According to PBEsol on rescaled r2SCAN geometries, fluorine trapped by the nickel vacancy in orthorhombic NiSi (Pnma, orthorhombic) (F coordinated by 2 Si, vacancy formation energy included, F referenced to F2 gas and removed Ni to elemental Ni) (remark: not checked against measurements) has a solution energy without ZPE correction of 0.91 eV and a zero-point-corrected dissolution energy (zero-point term from r²SCAN) of 0.93 eV.

At the HSE06 on r2SCAN geometries level, a Zn atom (bonded to 4 O; 2.59 Å from the defect) at interstitial H (charge +1; as a hydroxyl; nearest metals In at 2.6 Å, Zn at 2.6 Å, In at 2.7 Å, In at 3.1 Å and In at 3.2 Å) in indium zinc oxide (amorphous, 2 In per 1 Zn) (remark: such values missed their lab check; a learned potential made the glass; includes a lasting rearrangement of the glass) shows a C_Q(⁶⁷Zn) of -21.3 MHz.

At the DD-PBE0 on HSE06 geometries level, As incorporated on the Al sublattice in α-Al2O3 (R-3c, rhombohedral) (charge -3, spin 1/2, about C1 symmetry, nucleus: O with 4 Al at 1.83 to 2.00 Å, 2.89 Å from the atom with the most spin) (remark: this charge is never the stable one) shows an a_iso(¹⁷O) of -64.8 MHz, an axial component of the ¹⁷O hyperfine tensor, (A∥ − A_iso)/2 of -6.31 MHz, a ¹⁷O NQCC of 2.22 MHz and a Voronoi spin population of the atom of 0.065 electrons.

According to r²SCAN, the Ti-vacancy pair (Ti_In–v_In) in ZB InP (minimum-energy geometry along the jump path) (remark: this method missed its lab check) has a P_min (q = -2, EF at VBM), lowest principal value of the elastic dipole tensor Pij (P > 0 for expansion) of -11.4 eV, an elastic dipole tensor, middle principal component, q = -2, EF at VBM, positive if the defect expands the lattice of -10.9 eV and a maximum principal elastic dipole, charge -2, EF − E_VBM = 0 (positive for expansion) of -10.5 eV.

According to ωB97X-D3(BJ), gaseous RhH(PF3)3⁺ (doublet, cation of: hydridotris(trifluorophosphine)rhodium) has a zero-point vibrational energy (ZPVE) of 1.118 eV.

At the r²SCAN level, an O atom (bonded to 2 In, 1 Ga and 1 Zn; 3.18 Å from the defect) at an O vacancy holding one H (charge -1; as H on metal; the missing O was bonded to 2 In, 1 Ga and 1 Zn; nearest metals Ga at 1.8 Å, Zn at 1.9 Å, In at 2.3 Å, In at 3.5 Å and In at 3.6 Å) in amorphous InGaZnO4 (cooled at 270 K/ps) (remark: not checked against measurements; a learned potential made the glass; metals trap two of the electrons, and in HSE06 such forms are almost never as stable as charge +1; includes a lasting rearrangement of the glass; without the cell's charged background, about 0.2 eV higher per unit of positive charge; with the core hole its sign may differ) shows an initial-state O 1s core-level binding energy shift relative to the O average in the defect-free film of 0.01 eV and a change in the atom's initial-state O 1s binding energy on introducing the defect of 0.08 eV.

At the scalar-relativistic r2SCAN level, an isolated neutral In–Bi atom pair (lowest electronic state found, unrestricted calculation) shows a Nα − Nβ at R = 0.4 Å of 2, a Nα − Nβ at R = 0.6 Å of 4, a Nα − Nβ at R = 0.7 Å of 2, a Nα − Nβ at R = 0.8 Å of 2, a Nα − Nβ at R = 0.9 Å of 2 and a Nα − Nβ at R = 1 Å of 0.00.

At the rev-vdW-DF2//r2SCAN+rVV10 level, the reaction SiPh(OMe)3 → SiPh(OMe)2* + OMe* (SiPh(OMe)3 = trimethoxy(phenyl)silane) on clean TiN(100) surface (A = 1.16 nm² per cell) (remark: not checked against measurements) shows a reaction energy to the adsorbed products, relative to the separated reactants of -1.55 eV.

According to r2SCAN+rVV10, MoCl5 adsorbed on a full inhibitor layer of trimethoxy(phenyl)silane (bound by SiPh(OMe)3 + H* → SiC8H11O2* + CH4O; 2.1 per nm²), less one molecule per cell, on OH-terminated amorphous SiO2 (4.1 OH nm⁻²) (A = 1.45 nm² per cell) (remark: not checked against measurements; one patch of a glass that a learned potential made; the reference layer relaxed to a lower form; the slab has a lower form) has an adsorption energy for molecular (undissociated) adsorption, negative if favourable of -1.19 eV.

At the DD-PBE0 level, self-trapped holes (a peroxide at charge +2) in amorphous In-Ga-Zn oxide (In:Ga:Zn = 4:2:3) (remark: a learned potential made the glass; not checked against measurements, and a related check on crystals missed) shows a standard deviation of the (+2/0) charge transition level across sites at the top of the valence band of 0.19 eV and a SD of ε(+2/0) − E_VBM over sites at the valence band top of 0.19 eV.

At the ωB97M-V//ωB97X-D3(BJ) level, the gas-phase dissociative ionization e⁻ + BMe3(AsH3) → BMe2(AsH3)⁺ + CH3 + 2 e⁻ (remark: not checked against measurements) shows a reaction threshold energy from thermochemistry at 0 K of 9.37 eV.

According to r2SCAN + Boltzmann transport, cubic Li2PdAl (F-43m, cubic) (remark: this method missed its lab check) has an electron mean free path λ at 295 K, from the ρλ product and the phonon-limited resistivity of 11.0 nm and a λe (current-weighted, T = 295 K) of 11.7 nm.

According to DD-PBE0 on HSE06 geometries, Mg on Hf's site next to a vacancy of O in monoclinic HfO2 (P21/c) (charge +1, spin 1/2, on the O site with 3 Hf at a mean 2.08 Å, about C1 symmetry, nucleus: O with 3 Hf at 2.04 to 2.17 Å, 2.58 Å from the atom with the most spin) (remark: this charge is never the stable one) has an a_iso(¹⁷O) of -16.2 MHz, an axial component of the ¹⁷O hyperfine tensor, (A∥ − A_iso)/2 of -13.1 MHz and a Voronoi spin population of the atom of 0.075 electrons.

According to r2SCAN+rVV10, HfCl4(ads) on freestanding ML-WS2 (molecular adsorbate, areal density 0.72 nm⁻²) has an energy cost of deforming the surface to its adsorbed geometry of 0.00 eV, an E(adsorbate in adsorbed geometry) − E(relaxed free adsorbate) of 0.01 eV, an interaction energy of the deformed adsorbate and surface of -0.45 eV, a nonlocal dispersion component of E_ads of -0.34 eV, a ZPE change on adsorption of 0.01 eV and a highest harmonic wavenumber of the adsorbate of 397 cm-1.

At the CCSD(T)//ωB97X-D3(BJ) level, dissociative electron ionisation of an isolated MoOCl(NH2) molecule into MoOCl⁺, neutral NH2 and 2 outgoing electrons (remark: not checked against measurements; some of this molecule's thresholds have a large triples correction; a ground state's spin is unsure) shows a reaction threshold energy from thermochemistry at 0 K of 12.03 eV.

According to ωB97X-D3(BJ), gaseous RhBr3 (name: rhodium tribromide) (remark: a ground state's spin is unsure) has a harmonic frequency 1 of 6 (lowest to highest) of 68 cm-1, a harmonic frequency 2 of 6 (lowest to highest) of 68 cm-1, a harmonic frequency 3 of 6 (lowest to highest) of 79 cm-1, a harmonic frequency 4 of 6 (lowest to highest) of 298 cm-1, a harmonic frequency 5 of 6 (lowest to highest) of 325 cm-1 and a harmonic frequency 6 of 6 (lowest to highest) of 325 cm-1.